First-principles data

crystal  space group  method  mean electron effective mass [m_e]
RbBiZnO3  P21/m  r²SCAN  0.75